compound	space group	case	theory	calculated maximum bandgap in the neighbourhood of the Fermi energy [eV]	calculated E_gap (HOMO-LUMO) [eV]
Sr₂MoO₅	C2/m	Cr(Mo), 1 in 4	HSE	2.661	2.661